DFT results

monoclinic hafnium oxide, nitrogen-niobium pair (N_{i}–Nb_{Hf}), charge +1, spin 1/2, about C1 symmetry, nucleus: O with 1 Nb at 1.98 Å and 2 Hf at 2.10 to 2.14 Å, 2.9 Å from the atom with the most spin by r2SCAN on HSE06 geometries (remark: this charge is never the stable one; in a test radical the isotropic part was over 25% off the all-electron value) => isotropic ¹⁷O hyperfine coupling a -4.68 MHz, axial ¹⁷O hyperfine coupling b (A∥ = a + 2b) -3.01 MHz
monoclinic ZrO2 (P21/c), Ag on Zr's site, charge 0, spin 1/2, about C1 symmetry, nucleus: O with 1 Ag at 1.98 Å and 2 Zr at 2.10 to 2.15 Å, 2.77 Å from the atom with the most spin by PBEsol on HSE06 geometries (remark: a lower, rearranged state exists) => isotropic ¹⁷O hyperfine coupling a -5.21 MHz, axial ¹⁷O hyperfine coupling b (A∥ = a + 2b) -4.67 MHz, quadrupole coupling eQVzz/h of ¹⁷O -6.62 MHz, net spin on the atom (in its Voronoi cell) 0.028 electrons